Calculated properties

Task: estimate the DFT-PBEsol result for an Al substitutional in bcc Fe (remark: the same calculation in RPBE missed its lab check).
Answer: elastic dipole P, with Pij = P δij (positive for expansion of the host) 2.1 eV

Task: estimate the DFT-PBEsol result for a vacancy neighboring a Ru substitutional in alpha-Ta (in the lowest form on its migration path) (remark: this method missed its lab check).
Answer: elastic dipole P, with Pij = P δij (positive for expansion of the host) -16.8 eV

Task: estimate the DFT-PBEsol result for an Ag substitutional in fcc Al (remark: this method missed its lab check).
Answer: elastic dipole P, with Pij = P δij (positive for expansion of the host) 0.1 eV

Q: What does DFT-r2SCAN give for a H dopant on a N site in δ-TiN (remark: not checked against measurements)?
A: The elastic dipole P, with Pij = P δij (positive for expansion of the host) is -0.8 eV.

Task: estimate the DFT-PBEsol result for a Sc dopant on a Ti site in rock-salt TiC (space group Fm-3m, No. 225) (remark: not checked against measurements).
Answer: elastic dipole P, with Pij = P δij (positive for expansion of the host) 6.6 eV

Task: estimate the DFT-r2SCAN result for a Pt substitutional in fcc Ir (space group Fm-3m, No. 225) (remark: the same calculation in PBEsol missed its lab check).
Answer: elastic dipole P, with Pij = P δij (positive for expansion of the host) 2.4 eV

Q: What does DFT-HSE06 give for a C dopant on an As site in B3 AlAs (in its lowest form at each charge) (remark: not checked against measurements)?
A: The diagonal component of the isotropic elastic dipole tensor, P11 = P22 = P33 (charge state -1, EF at VBM, positive for lattice expansion) is -13.8 eV.

Task: estimate the DFT-PBEsol result for Cd on Rh's site in Rh (space group Fm-3m) (remark: this method missed its lab check).
Answer: elastic dipole P, with Pij = P δij (positive for expansion of the host) 8.4 eV

Task: estimate the DD-r²SCAN result for a Ta dopant on a Si site in zinc-blende SiGe (an ordered alloy, in its lowest form at each charge) (remark: not checked against measurements).
Answer: diagonal component of the isotropic elastic dipole tensor, P11 = P22 = P33 (charge state -1, EF at VBM, positive for lattice expansion) 6.1 eV

Task: estimate the DFT-HSE06 result for F at an interstitial site in zinc-blende GaAs (in the lowest form on its migration path) (remark: the same calculation in r2SCAN missed its lab check).
Answer: diagonal component of the isotropic elastic dipole tensor, P11 = P22 = P33 (charge state -1, EF at VBM, positive for lattice expansion) 2.4 eV

Task: estimate the DD-r²SCAN result for a Ni dopant on a B site in c-BN (in its lowest form at each charge) (remark: not checked against measurements).
Answer: triply degenerate eigenvalue of the elastic dipole tensor (q = 0, > 0 for dilatation of the crystal) 21.9 eV

Q: What does DD-r²SCAN give for a Ge dopant on a Mg site in MgO (space group Fm-3m, No. 225) (in its lowest form at each charge) (remark: not checked against measurements)?
A: The triply degenerate eigenvalue of the elastic dipole tensor (q = 0, > 0 for dilatation of the crystal) is 10.8 eV.

Task: estimate the DD-r²SCAN result for a P substitutional neighboring an As substitutional in diamond-cubic Ge (space group Fd-3m, No. 227) (in its lowest form at each charge) (remark: the pair may not be bound).
Answer: diagonal component of the isotropic elastic dipole tensor, P11 = P22 = P33 (charge state +2, EF at VBM, positive for lattice expansion) 0.6 eV

Q: What does DFT-r2SCAN give for a Nb substitutional in diamond (C) (in its lowest form at each charge)?
A: The diagonal component of the isotropic elastic dipole tensor, P11 = P22 = P33 (charge state -1, EF at VBM, positive for lattice expansion) is 44.5 eV.

Task: estimate the DFT-PBEsol result for a Mn dopant on a Ru site in B2 RuAl (space group Pm-3m, No. 221) (remark: not checked against measurements).
Answer: elastic dipole P, with Pij = P δij (positive for expansion of the host) 0.4 eV

Q: What does DFT-PBEsol give for a S dopant on an Al site in β-NiAl (remark: not checked against measurements)?
A: The elastic dipole P, with Pij = P δij (positive for expansion of the host) is 0.5 eV.

Q: What does DFT-r2SCAN give for a P substitutional in Mo (space group Im-3m, No. 229) (remark: the same calculation in PBEsol missed its lab check)?
A: The elastic dipole P, with Pij = P δij (positive for expansion of the host) is -7.7 eV.

Q: What does DFT-r2SCAN give for an Al dopant on a Co site in CaF2-type CoSi2 (remark: not checked against measurements)?
A: The elastic dipole P, with Pij = P δij (positive for expansion of the host) is 13.0 eV.

Q: What does DFT-HSE06 give for Ge on Zn's site in zinc-blende ZnS (space group F-43m) (in its lowest form at each charge) (remark: not checked against measurements)?
A: The diagonal component of the isotropic elastic dipole tensor, P11 = P22 = P33 (charge state +2, EF at VBM, positive for lattice expansion) is 4.8 eV.

Q: What does DFT-PBEsol give for Sn on Zr's site in rock-salt ZrN (space group Fm-3m) (remark: not checked against measurements)?
A: The elastic dipole P, with Pij = P δij (positive for expansion of the host) is 5.2 eV.

Task: estimate the DFT-PBEsol result for a Cu substitutional in Co (space group Fm-3m, No. 225) (remark: the same calculation in RPBE missed its lab check).
Answer: elastic dipole P, with Pij = P δij (positive for expansion of the host) 1.1 eV

Task: estimate the DFT-PBEsol result for a Sn dopant on a Ni site in NiSi2 (space group Fm-3m, No. 225) (remark: not checked against measurements).
Answer: elastic dipole P, with Pij = P δij (positive for expansion of the host) 26.2 eV

Q: What does DFT-HSE06 give for O on P's site in zinc-blende InP (space group F-43m) (in its lowest form at each charge)?
A: The triply degenerate eigenvalue of the elastic dipole tensor (q = 0, > 0 for dilatation of the crystal) is -8.3 eV.

Q: What does DFT-r2SCAN give for Cr at an interstitial site in diamond cubic Si (space group Fd-3m, No. 227) (in its lowest form at each charge)?
A: The diagonal component of the isotropic elastic dipole tensor, P11 = P22 = P33 (charge state +1, EF at VBM, positive for lattice expansion) is 4.6 eV.

Q: What does RPBE give for a Zr dopant on a Ta site in B1 TaC (remark: not checked against measurements)?
A: The elastic dipole P, with Pij = P δij (positive for expansion of the host) is 6.0 eV.

Task: estimate the DD-r²SCAN result for a Ni dopant on a Si site in 3C-SiC (in its lowest form at each charge) (remark: not checked against measurements).
Answer: diagonal component of the isotropic elastic dipole tensor, P11 = P22 = P33 (charge state -1, EF at VBM, positive for lattice expansion) 4.5 eV

Task: estimate the DFT-PBEsol result for a Mn substitutional in face-centered cubic Pt (remark: this method missed its lab check).
Answer: elastic dipole P, with Pij = P δij (positive for expansion of the host) -3.4 eV

Q: What does RPBE give for an Al substitutional in Ag (space group Fm-3m, No. 225) (remark: the same calculation in PBEsol missed its lab check)?
A: The elastic dipole P, with Pij = P δij (positive for expansion of the host) is -1.8 eV.

Task: estimate the DFT-PBEsol result for a Sc substitutional in fcc Au (remark: this method missed its lab check).
Answer: elastic dipole P, with Pij = P δij (positive for expansion of the host) 1.9 eV